compound & symmetry & system & method & calculated largest gap near E$_F$ [eV] & calculated electronic gap between occupied and empty levels [eV] \\
\hline
Ga4BAs5 & I-4 & - & AM05 & 1.152 & 1.152 \\
AlSc$_4$YN$_6$ & Pm & neutral Al-on-Sc antisite defect (Al$_{\mathrm{Sc}}$) (site 2 of 4), periodic cell with 24 atoms & HISS & 2.021 & 2.021 \\